Computed values

## EtSH adsorbed on α-cristobalite SiO2(101) with 2.4 OSiMe3 and 2.4 OH per nm², molecularly adsorbed at 0.61 per nm²
r²SCAN+rVV10 results
remark: not checked against measurements; one of several forms of this termination
adsorption energy (negative if bound): -0.53 eV